First-principles data

Task: estimate the r²SCAN+U result for the double perovskite In2MnNiO6 (111) surface (top layer 3 O, then O).
Answer: position of filled surface states above the valence band edge 0.30 eV, energy of the lowest unoccupied surface state below the CBM 0.58 eV and tensile surface stress τ averaged over in-plane directions 1.6 N/m

Q: What does r²SCAN+rVV10 give for the Se4Tl3V (100) surface [I-43m] (top layer 2 Se, then Tl3V)?
A: The position of filled surface states above the valence band edge is 0.22 eV and the tensile surface stress τ averaged over in-plane directions is 0.3 N/m.

Q: What does r²SCAN+U give for the (010) surface of La3MoO7 [P212121] (ending in O over O (out of 3 O), half a plane of La2Mo2, 2 O (out of 3 O), La4O6, O, 3 O and La2Mo2)?
A: The position of filled surface states above the valence band edge is 0.11 eV and the tensile surface stress τ averaged over in-plane directions is 0.9 N/m.

Task: estimate the r²SCAN+U result for the Ca2CrNbO6 (010) surface [P2_1/c] (top layer 2 O, then Ca).
Answer: position of filled surface states above the valence band edge 0.72 eV and tensile surface stress τ averaged over in-plane directions 0.5 N/m

Task: estimate the DFT (r2SCAN) result for the (11-2) surface of BaMg2Si2O7 [C2/c] (ending in Ba (out of BaO) over Ba, O (out of BaO) and 4 O).
Answer: position of filled surface states above the valence band edge 0.90 eV, energy of the lowest unoccupied surface state below the CBM 0.44 eV and tensile surface stress τ averaged over in-plane directions -0.4 N/m

Q: What does r²SCAN+U give for the GeO4V (110) surface [I4_1md] (top layer 2 O, then GeV)?
A: The position of filled surface states above the valence band edge is 0.66 eV and the tensile surface stress τ averaged over in-plane directions is 1.9 N/m.

Q: What does DFT (r2SCAN) give for the BaCuScSe3 (011) surface [Cmcm] (top layer Cu, then 2 Se)?
A: The position of filled surface states above the valence band edge is 0.26 eV and the tensile surface stress τ averaged over in-plane directions is 0.8 N/m.

Task: estimate the r²SCAN+rVV10 result for the Ba2BiInSe5 (010) surface [Cmc2_1] (top layer Se, then Se).
Answer: position of filled surface states above the valence band edge 0.42 eV and tensile surface stress τ averaged over in-plane directions 0.3 N/m

Task: estimate the DFT (r2SCAN) result for the HLiO3Se (001) surface [P2_12_12_1] (top layer O, then Li).
Answer: position of filled surface states above the valence band edge 0.16 eV and tensile surface stress τ averaged over in-plane directions -0.1 N/m

Task: estimate the r²SCAN+U result for the orthorhombic CrLaO3 (100) surface (top layer 2 O, then La).
Answer: position of filled surface states above the valence band edge 0.20 eV, energy of the lowest unoccupied surface state below the CBM 0.59 eV and tensile surface stress τ averaged over in-plane directions 0.7 N/m

Task: estimate the DFT (r2SCAN) result for the AgO4PZn (10-2) surface [P2_1/c] (top layer O, then ZnO).
Answer: position of filled surface states above the valence band edge 0.27 eV and tensile surface stress τ averaged over in-plane directions -0.3 N/m

Task: estimate the r²SCAN+U result for the AgCoF5 (001) surface [C2/c] (top layer a half layer of F, then F and F).
Answer: position of filled surface states above the valence band edge 0.16 eV and tensile surface stress τ averaged over in-plane directions 0.3 N/m

Q: What does DFT (r2SCAN) give for the (10-10) surface of In2TeO6 [P321] (ending in 2 O over O)?
A: The position of filled surface states above the valence band edge is 1.07 eV and the tensile surface stress τ averaged over in-plane directions is 1.4 N/m.

Q: What does DFT (r2SCAN) give for the (100) surface of Sr2ZnGe2O7 [P-421m] (ending in O over Sr)?
A: The position of filled surface states above the valence band edge is 0.79 eV and the tensile surface stress τ averaged over in-plane directions is 0.9 N/m.

Q: What does DFT (r2SCAN) give for the Ca2O4Ti (001) surface [Fddd] (top layer 2 O, then Ca2Ti)?
A: The position of filled surface states above the valence band edge is 0.59 eV and the tensile surface stress τ averaged over in-plane directions is 0.7 N/m.

Task: estimate the DFT (r2SCAN) result for the ClO8Si2Y3 (110) surface [Pnma] (top layer 2 O (out of O3Cl), then OCl (out of O3Cl) and O).
Answer: position of filled surface states above the valence band edge 1.19 eV, energy of the lowest unoccupied surface state below the CBM 0.68 eV and tensile surface stress τ averaged over in-plane directions 1.4 N/m

Q: What does r²SCAN+rVV10 give for the spinel CdS4Y2 (111) surface (top layer a half layer of Y, then Cd)?
A: The position of filled surface states above the valence band edge is 0.19 eV and the tensile surface stress τ averaged over in-plane directions is -0.3 N/m.

Q: What does DFT (r2SCAN) give for the CuFSeSr (101) surface [P4/nmm] (top layer Se, then CuF)?
A: The position of filled surface states above the valence band edge is 0.25 eV, the energy of the lowest unoccupied surface state below the CBM is 0.11 eV and the tensile surface stress τ averaged over in-plane directions is 0.5 N/m.

Q: What does DFT (r2SCAN) give for the Al3B4EuO12 (100) surface [C2] (top layer O, then a half layer of O, AlB, a half layer of O and O)?
A: The position of filled surface states above the valence band edge is 0.16 eV and the tensile surface stress τ averaged over in-plane directions is 0.6 N/m.

Q: What does DFT (r2SCAN) give for the BaO2Sn (100) surface [P2_1/c] (top layer Sn, then O)?
A: The position of filled surface states above the valence band edge is 0.38 eV, the energy of the lowest unoccupied surface state below the CBM is 0.13 eV and the tensile surface stress τ averaged over in-plane directions is -1.4 N/m.

Q: What does DFT (r2SCAN) give for the Co3Rb2S4 (101) surface [Ibam] (top layer S, then S)?
A: The position of filled surface states above the valence band edge is 0.20 eV and the tensile surface stress τ averaged over in-plane directions is 0.3 N/m.

Q: What does r²SCAN+U give for the MgMo2O5 (001) surface [Cmcm] (top layer O, then Mo)?
A: The position of filled surface states above the valence band edge is 0.13 eV and the tensile surface stress τ averaged over in-plane directions is 0.1 N/m.

Task: estimate the r²SCAN+rVV10 result for the (10-1) surface of C5H6O6U [P21/c] (ending in half a plane of O over H (out of HCO2), O (out of UH2C3O2), half a plane of H, UH2C3O (out of UH2C3O2), CO, CO2 (out of HCO2), H, half a plane of O and H).
Answer: position of filled surface states above the valence band edge 1.14 eV and tensile surface stress τ averaged over in-plane directions 0.0 N/m

Q: What does r²SCAN+U give for the double perovskite Ba2MnMoO6 (111) surface (top layer a half layer of Mn, then BaO3)?
A: The position of filled surface states above the valence band edge is 0.17 eV, the energy of the lowest unoccupied surface state below the CBM is 0.12 eV and the tensile surface stress τ averaged over in-plane directions is -0.1 N/m.

Task: estimate the DFT (r2SCAN) result for the (001) surface of KPO3NH3 [P21/c] (ending in K over O).
Answer: position of filled surface states above the valence band edge 0.21 eV and tensile surface stress τ averaged over in-plane directions 0.0 N/m

Q: What does r²SCAN+rVV10 give for the (110) surface of cubic BaCl2 [Fm-3m] (ending in BaCl2 over BaCl2)?
A: The position of filled surface states above the valence band edge is 0.54 eV and the tensile surface stress τ averaged over in-plane directions is 0.3 N/m.

Task: estimate the r²SCAN+U result for the CoF6Ru (01-12) surface [R-3] (top layer a half layer of F, then 2 F, CoRu, 2 F, 2 F and 2 F).
Answer: position of filled surface states above the valence band edge 0.25 eV and tensile surface stress τ averaged over in-plane directions 0.5 N/m

Task: estimate the r²SCAN+rVV10 result for the AgBaFTe (101) surface [P4/nmm] (top layer Ba, then AgF).
Answer: position of filled surface states above the valence band edge 0.24 eV, energy of the lowest unoccupied surface state below the CBM 0.19 eV and tensile surface stress τ averaged over in-plane directions -0.1 N/m

Task: estimate the DFT (r2SCAN) result for the CaO2Sr (100) surface [I4_1/amd] (top layer CaO2Sr, then CaO2Sr).
Answer: position of filled surface states above the valence band edge 0.13 eV, energy of the lowest unoccupied surface state below the CBM 0.70 eV and tensile surface stress τ averaged over in-plane directions 1.8 N/m

Q: What does r²SCAN+rVV10 give for the (110) surface of antifluorite K2PtCl6 [Fm-3m] (ending in 2 Cl over K2PtCl2)?
A: The position of filled surface states above the valence band edge is 0.19 eV and the tensile surface stress τ averaged over in-plane directions is 0.0 N/m.

Task: estimate the DFT (r2SCAN) result for the Nb2O15P4 (001) surface [P2_1] (top layer O, then 2 O).
Answer: position of filled surface states above the valence band edge 1.00 eV, energy of the lowest unoccupied surface state below the CBM 0.16 eV and tensile surface stress τ averaged over in-plane directions 0.0 N/m

Q: What does DFT (r2SCAN) give for the (023) surface of SrAl2S4 [Cccm] (ending in AlS over S)?
A: The position of filled surface states above the valence band edge is 1.20 eV, the energy of the lowest unoccupied surface state below the CBM is 0.21 eV and the tensile surface stress τ averaged over in-plane directions is 0.4 N/m.